First-principles data

We ran r²SCAN on orthorhombic barium silver oxide (BaAg₂O₄) (Fmmm, #69) and found that its net magnetic moment μ is 0.00 μB/atom.

When KCo4InAs4 (P4/mmm) is calculated with r²SCAN, the net magnetic moment μ is 0.00 μB/atom.

When EuCuP (P63/mmc) is calculated with r²SCAN, the net magnetic moment μ is 2.34 μB/atom.

When monoclinic K₂S₂O₇ (C2, #5) is calculated with r²SCAN+rVV10, the net magnetic moment μ is 0.00 μB/atom.

We ran r²SCAN+U on LiMn2O4 (I41/amd) and found that its net magnetic moment μ is 0.00 μB/atom.

When α-GeSe (Pnma, #62) is calculated with GGA-PBE, the net magnetic moment μ is 0.00 μB/atom.

When cubic potassium lead chloride (K₂PbCl₆) (Fm3̄m, #225) is calculated with HSEsol, the net magnetic moment μ is 0.00 μB/atom.

We ran r²SCANh on cubic calcium zinc sulfide (CaZn₃S₄) (P4̄3m, #215) and found that its net magnetic moment μ is 0.00 μB/atom.

We ran r²SCAN+U+rVV10 on rhombohedral nickel chromium fluoride (NiCrF₆) (R3̄, #148) and found that its net magnetic moment μ is 0.00 μB/atom.

We ran r²SCAN+rVV10 on HPC-Bi₂O₃ and found that its net magnetic moment μ is 0.00 μB/atom.

When Cs₂AgBiBr₆ double perovskite is calculated with r²SCAN, the net magnetic moment μ is 0.00 μB/atom.

We ran r²SCAN+rVV10 on trigonal Y₈P₃I₈ (P3̄m1, #164) (remark: the magnetic order is undecided) and found that its net magnetic moment μ is 0.09 μB/atom.